- PbSnPCl (R3m): revTPSS density of electronic states g(E) within roughly 0.2 eV on either side of the Fermi level 0.079 states/eV per atom
- niobium ditelluride, isolated sheet: PBEsol density of electronic states g(E) within roughly 0.2 eV on either side of the Fermi level 1.160 states/eV per atom, mean 2D Young's modulus 37.71 N/m
- Ge2VSbTe5 (P3m1), +0.8% biaxial strain in the (0001) plane: LDA density of electronic states g(E) within roughly 0.2 eV on either side of the Fermi level 0.449 states/eV per atom, electron spin polarization in an energy window around EF 91.04 %, maximum site-projected spin moment 1.979 Bohr magnetons
- L12 Pt3Cu (Pm-3m): r2SCAN density of electronic states g(E) within roughly 0.2 eV on either side of the Fermi level 0.817 states/eV per atom
- ordered KBa1.5Sr1.5 (R3m): PBE density of electronic states g(E) within roughly 0.2 eV on either side of the Fermi level 1.414 states/eV per atom
- Hf4CN3 (C2/m), +1.5% biaxial strain in the (001) plane: PBE density of electronic states g(E) within roughly 0.2 eV on either side of the Fermi level 0.275 states/eV per atom, average in-plane normal stress (+ tensile, − compressive) 7.840 GPa
- GePbCSn (P-4m2), -1.6% biaxial strain in the (001) plane: PBE+D3(BJ) (remark: doubtful) density of electronic states g(E) within roughly 0.2 eV on either side of the Fermi level 0.229 states/eV per atom, strain energy Es 3.059 meV atom⁻¹
- WSiC2 (P63mc), -4.5% uniaxial strain along [0001], other dimensions held: PBEsol density of electronic states g(E) within roughly 0.2 eV on either side of the Fermi level 0.466 states/eV per atom